compound & symmetry & system & method & result \\
\hline
VI2 & Pnnm, #58 & - & r²SCAN & net magnetization 1.00 μ_B/atom \\
NaNiInF6 & P312, #149 & - & r²SCAN+U & V/N 13.4 Å^3/atom \\
CrH & P6_3/mmc, #194 & kelvin: 600 & PBEsol+DMFT at 600 K & magnetic-ion contribution to the states at the poorer edge of the DMFT gap (0 if there is no gap or a wide band sets it) 0.0 % \\
La2InAlO6 & R-3, #148 & - & HSE & calculated Eg 5.89 eV \\